Calculated properties

Ra2TeH2, (101) film, about 8 Å thick (on the ordered crystal's own axes), with I for the outermost H by HSE06 hybrid DFT -> ionization potential 4.6 eV
MgPb2SSe2 (P3m1), (11-20) surface, 10.2 Å film by r2SCAN meta-GGA -> ionization potential 5.0 eV
In3Al2N2P3 (Imm2), (100) surface, 5.6 Å film by r2SCAN meta-GGA -> ionization potential 5.1 eV
(110)-oriented ZrTiO4 surface (I41md, #109), d_slab = 7.1 Å by GGA-PBEsol -> ionization potential 7.5 eV
(11-20)-oriented Al4P3As surface (P3m1, #156), d_slab = 3.9 Å by MS-PBEl -> ionization potential 6.0 eV
GaAlN2, (010) film, about 8 Å thick, with B for the outermost Ga by HSEsol -> ionization potential 6.0 eV
(110)-oriented MgZn2Te3 surface (C2221, #20), d_slab = 11.8 Å by HSE06 hybrid DFT -> ionization potential 6.1 eV
Nb2O3 (R-3), (10-11) surface, 12.5 Å film by N12-SX -> ionization potential 4.8 eV
Sb2S3, sheet by r²SCAN+rVV10 -> ionization potential 5.7 eV
Mg2Sc2MnS6, thin (110)-oriented layer, thickness: approx. 10 Å, indexing: ordered cell, substitution: Te for outermost S by mBEEF -> ionization potential 5.7 eV
(100)-oriented SrZnOTe surface (Cmc21, #36), d_slab = 6.4 Å by HSE06 hybrid DFT -> ionization potential 5.4 eV
(11-20)-oriented RbAuTe surface (P63/mmc, #194), d_slab = 4.7 Å by HSE06 hybrid DFT -> ionization potential 4.0 eV
(010)-oriented Bi2SSe2 surface (Pnma, #62), d_slab = 8.1 Å by HSE12 -> ionization potential 6.2 eV
(110)-oriented SrSbS2I surface (P21/m, #11), d_slab = 4.2 Å by GGA-PBEsol -> ionization potential 5.7 eV
(100)-oriented Pb4GeTe5 surface (I4, #79), d_slab = 15.0 Å by r2SCAN meta-GGA -> ionization potential 4.9 eV
Ca5ZnO6 (C2/m), (010) surface, 10.0 Å film by r2SCAN meta-GGA -> ionization potential 3.5 eV